Simulation summary

Calculations on LaLuO3 (space group P3m1, trigonal) (uniaxial strain ε = -1.6% along [0001]) with PBE yield a ΔE vs. the undeformed cell of 1.397 meV per atom and a uniaxial tensile stress (negative in compression) of -1.729 GPa.
Calculations on W3MoSi8 (space group C2/m, monoclinic) (uniaxial strain ∥ [010]: +1.5%, transverse dimensions constant) with MACE-MPA-0 (machine-learned potential) yield a ΔE vs. the undeformed cell of 5.033 meV per atom and a uniaxial tensile stress (negative in compression) of 7.852 GPa.